Task: estimate the rev-vdW-DF2//r2SCAN+rVV10 result for the reaction ZrBr3* + F* + HBr(g) → ZrBr4* + HF(g) at a top Zr atom (originally bonded to 6 F; already out on the surface, 6.4 Å from its lattice site) on surface-fluorinated monoclinic ZrO2(-111) (F coverage: 18.0 atoms/nm²) (for a reconstructed variant of the surface, lateral cell area 1.33 nm²) (remark: not checked against measurements; a state may be metastable; the surface has many rebuilt forms, and lower ones may exist; the surface is metastable, as it has a lower form).
Answer: energy of reaction for ligand uptake 0.49 eV